DFT results

Calculations on tetragonal silicon(IV) sulfide with revTPSS yield a formation enthalpy of -0.67 eV atom⁻¹. Measurements on SiS2 (Ibam) find a formation enthalpy of -250.6 kJ/mol, or -0.8658 eV/atom (298 K).
Calculations on FeCo2SiGe in Pmma, no. 51 with DFT (PBEsol) yield a formation enthalpy of -0.32 eV atom⁻¹.
Calculations on Ti3Rh in Cmcm, no. 63 with vdW-DF3-opt1 (remark: doubtful: it includes the strain energy of another functional's geometry) yield a formation enthalpy of -0.46 eV atom⁻¹.
With MACE-MPA-0 (machine-learned potential), we obtain for Ta5Ru in C2/m, no. 12 a formation enthalpy of -0.20 eV atom⁻¹.
Calculations on Ba4N4ClF in C2, no. 5 with vdW-DF-C09 (remark: doubtful: it includes the strain energy of another functional's geometry) yield a formation enthalpy of -1.78 eV atom⁻¹.
Calculations on Sc6Zn2Cd3Si in Amm2 with N12 (remark: doubtful: it includes the strain energy of another functional's geometry) yield a formation enthalpy of -0.35 eV atom⁻¹.
With HSE06 hybrid DFT, we obtain for Lu3NiGa2Ge3 in P-62m, no. 189 (remark: doubtful: it includes the strain energy of another functional's geometry) a formation enthalpy of -0.60 eV atom⁻¹.
With MACE-MPA-0 (machine-learned potential), we obtain for Ba5Se3STe in Imm2, no. 44 a formation enthalpy of -1.99 eV atom⁻¹.
With vdW-DF2, we obtain for Ba2SrAu3In9 in Fmm2 (remark: doubtful: it includes the strain energy of another functional's geometry) a formation enthalpy of -0.35 eV atom⁻¹.
With MACE-MPA-0 (machine-learned potential), we obtain for Sr6ZnBi2 in P-62m, no. 189 a formation enthalpy of -0.55 eV atom⁻¹.
With HSE06 hybrid DFT, we obtain for MnPt4Ni4 in I4/mmm (remark: doubtful: it includes the strain energy of another functional's geometry) a formation enthalpy of -0.35 eV atom⁻¹.
Calculations on Pd3Ge in Pnma, no. 62 with r2SCAN meta-GGA yield a formation enthalpy of -0.44 eV atom⁻¹.
With MACE-MPA-0 (machine-learned potential), we obtain for RuPtNi2 in I-4m2, no. 119 a formation enthalpy of 0.02 eV atom⁻¹.
With r2SCAN meta-GGA, we obtain for Au3InBi2 in Cmcm a formation enthalpy of -0.11 eV atom⁻¹.
With LAK, we obtain for GaAl2In3P3Sb3 in Pmm2, no. 25 (remark: doubtful: it includes the strain energy of another functional's geometry) a formation enthalpy of -0.36 eV atom⁻¹.
Calculations on barium gallate (BaGa2O4) in P6_322, no. 182 with SevenNet-0+D3(BJ) (machine-learned potential) yield a formation enthalpy of -2.29 eV atom⁻¹.
Calculations on ordered Hf0.5Ti1.5Pd in P4mm, no. 99 with r2SCAN meta-GGA yield a formation enthalpy of -0.47 eV atom⁻¹.
With DFT (PBEsol), we obtain for TiNiGa in P-62m, no. 189 a formation enthalpy of -0.59 eV atom⁻¹.
With DFT (PBEsol), we obtain for Ta3As in I-4, no. 82 a formation enthalpy of -0.36 eV atom⁻¹.
Calculations on Ru2AgCu3 in Amm2, no. 38 with HSE06 hybrid DFT (remark: doubtful: it includes the strain energy of another functional's geometry) yield a formation enthalpy of 0.52 eV atom⁻¹.
With DFT (PBEsol), we obtain for SrAgAuSiTe3Se in P1, no. 1 a formation enthalpy of -0.50 eV atom⁻¹.
Calculations on Ga2BP3 in Cm, no. 8 with DFT-LDA (remark: doubtful: it includes the strain energy of another functional's geometry) yield a formation enthalpy of -0.27 eV atom⁻¹.
Calculations on CaIr2B2 in Fddd, no. 70 with vdW-DF-cx (remark: doubtful: it includes the strain energy of another functional's geometry) yield a formation enthalpy of -0.70 eV atom⁻¹.
With MS1, we obtain for K4AgAuBr10 in P4mm, no. 99 a formation enthalpy of -1.07 eV atom⁻¹.
Calculations on CuHg2GaTeS3 in Cm with TM (remark: doubtful: it includes the strain energy of another functional's geometry) yield a formation enthalpy of -0.26 eV atom⁻¹.
Calculations on NiCu6Zn in P4/mmm, no. 123 with mBEEF (remark: doubtful: it includes the strain energy of another functional's geometry) yield a formation enthalpy of -0.02 eV atom⁻¹.
Calculations on NaSi6 in Cmcm, no. 63 with DFT (PBEsol) yield a formation enthalpy of 0.00 eV atom⁻¹.
With rev-vdW-DF2, we obtain for Y3Ag2Al7 in R-3m (remark: doubtful: it includes the strain energy of another functional's geometry) a formation enthalpy of -0.49 eV atom⁻¹.
With rev-vdW-DF2, we obtain for Ag4Ga4Se3S5 in P1 (remark: doubtful: it includes the strain energy of another functional's geometry) a formation enthalpy of -0.50 eV atom⁻¹.
Calculations on Sr4Mg5La in P4/mmm with MS-B86bl (remark: doubtful: it includes the strain energy of another functional's geometry) yield a formation enthalpy of -0.04 eV atom⁻¹.
Calculations on Ti3S2SeTe3 in R3, no. 146 with MS-B86bl (remark: doubtful: it includes the strain energy of another functional's geometry) yield a formation enthalpy of -0.99 eV atom⁻¹.
With SG4, we obtain for BiSbSeTe2 in Cm (remark: doubtful: it includes the strain energy of another functional's geometry) a formation enthalpy of -0.23 eV atom⁻¹.